DFT results

Compound  Space group  System  Method  Remark  Result  experimental value
TaW3S5Se3  Pm  neutral S vacancy (site 2 of 5), 24-atom cell, from the pure elements  PET-MAD-S 1.6 (machine-learned potential)  doubtful: it includes the strain energy of another functional's geometry  formation energy 3.73 eV  -
Fe<sub>4</sub>PtPd<sub>2</sub>Ni<sub>3</sub>  P4mm, tetragonal  -  GGA-PBEsol  without LO-TO splitting  highest zone-center phonon 283 cm-1  -
AuNbS3  Cmcm  neutral S interstitial, 30-atom cell  GGA-PBEsol  -  density of states within about 0.4 eV of the Fermi level 0.241 states/eV per atom  -
InBiO<sub>4</sub>  P2/c, monoclinic  neutral indium on the bismuth site, 24-site supercell, all Δμ = 0 relative to the elemental phases  r²SCAN  -  formation energy 1.16 eV  -
RuCu<sub>3</sub>Al<sub>8</sub>  Pm-3m, cubic  cadmium atom occupying an aluminum lattice site, 1 of 32 replaced  GGA-PBEsol  -  substitution energy 0.95 eV  -
WInO<sub>4</sub>  P2<sub>1</sub>/c, monoclinic  (010)-oriented surface, 7.2 Å thick film  r²SCAN  -  density of states within about 0.2 eV of the Fermi level 0.373 states/eV per atom  -
H<sub>2</sub>Cu<sub>3</sub>O<sub>2</sub>F<sub>4</sub>  P2<sub>1</sub>/c, monoclinic  neutral missing copper atom (site 2 of 2), 44 atoms per supercell  r2SCAN+D3(BJ)  not the ground state  net spin moment of the cell 11 μB; largest spin moment on one atom 1.094 μB  -
CaIrP  I4<sub>1</sub>md, tetragonal  -  GGA-PBEsol  -  elastic constant C33 231.2 GPa; elastic constant C44 40.14 GPa; Poisson's ratio (Hill average) 0.350; longitudinal speed of sound in a polycrystal 4.811 km/s; transverse speed of sound in a polycrystal 2.311 km/s; elastic Debye temperature 290.9 K  -
Ge<sub>2</sub>SeTe  Cm, monoclinic  (010)-oriented surface, 4.0 Å thick film  GGA-PBEsol  -  surface energy 0.29 J/m2  -
KTlO  C2/m, monoclinic  (010)-oriented surface, 7.2 Å thick film  HSEsol  -  electron affinity 2.00 eV  -
Ca<sub>4</sub>IrO<sub>6</sub>  R-3c, rhombohedral  niobium atom occupying an iridium lattice site, 1 of 4 replaced  GGA-PBEsol  -  net spin moment of the cell 2 μB; largest spin moment on one atom 0.424 μB  -
6H-ZnS  P63mc  Ti substituting for Zn (site 1 of 3), 1 in 18  r²SCAN  -  calculated widest gap near the Fermi level 1.896 eV; calculated gap between filled and empty levels 0.612 eV  undoped ZnS (6H, P63mc): band gap = 3.84 eV
AuCu<sub>2</sub>In  I-4m2, tetragonal  neutral indium on the gold site, 36-site supercell, all Δμ = 0 relative to the elemental phases  r2SCAN+SOC  doubtful: it includes the strain energy of another functional's geometry  formation energy 0.81 eV  -
MnFeSi<sub>2</sub>  P4/mmm, tetragonal  neutral silicon on the iron site, 32 atoms per supercell  GGA-PBEsol  -  density of states within about 0.4 eV of the Fermi level 0.653 states/eV per atom  -
BaAg2SnSe3Te  P1  Hg substituting for Ag (site 1 of 2), 1 in 8  HSE06  -  calculated widest gap near the Fermi level 0.341 eV; calculated gap between filled and empty levels 0.000 eV  -
MnGa<sub>5</sub>  I4/mcm, tetragonal  indium atom occupying a gallium lattice site (9-fold site), 1 of 20 replaced  r²SCAN  -  lattice constant a 6.478 Å; lattice constant c 9.769 Å; mean distance from the doped site to its 9 nearest neighbours 2.897 Å; change in volume per atom 2.010 %  -
HfNi2B2  I4/mmm  (100) surface, 8.5 Å film  r²SCAN  -  calculated band gap 0.00 eV  -
Sc<sub>2</sub>BiSbTe<sub>6</sub>  Pm, monoclinic  -  rVV10  without LO-TO splitting  highest zone-center phonon 218 cm-1  -
ZnPS<sub>3</sub>  -  neutral missing sulfur atom (site 2 of 3) in a sheet, 30 atoms per supercell  HSE06  -  calculated widest gap near the Fermi level 3.608 eV; calculated gap between filled and empty levels 3.608 eV  -
Cs2TcBr6  Fm-3m  (110) surface, 3.7 Å film  r²SCAN  -  work function 5.37 eV  -
CaLaRh<sub>2</sub>  P4/mmm, tetragonal  neutral missing calcium atom, 32 atoms per supercell  r2SCAN+SOC  -  density of states within about 0.4 eV of the Fermi level 0.463 states/eV per atom  -
Hf<sub>3</sub>Ti<sub>2</sub>Se<sub>9</sub>Te  P3m1, trigonal  neutral tellurium on the titanium site (next to 6 Se), 45 atoms per supercell  HSE06+D3(BJ)  -  density of states within about 0.4 eV of the Fermi level 0.147 states/eV per atom  -
Co<sub>9</sub>PdB<sub>4</sub>P<sub>2</sub>  C2/m, monoclinic  distant dopant pair  r2SCAN+rVV10  -  density of states within about 0.4 eV of the Fermi level 0.569 states/eV per atom; spin polarisation near the Fermi level -33.14 %; net spin moment of the cell 19.39 μB; largest spin moment on one atom 1.130 μB  -
Ca<sub>2</sub>LaCu<sub>4</sub>Si<sub>4</sub>  Immm, orthorhombic  neutral missing copper atom (4-fold site), 33 atoms per supercell  r²SCAN  -  density of states within about 0.4 eV of the Fermi level 0.428 states/eV per atom  -